Calculated properties

When the Au_i defect in monoclinic BiSbTe3 [P2/m] (an ordered alloy) is calculated with r2SCAN+rVV10, the d_NN(Au–Te) at q = +1 is 2.61 Å.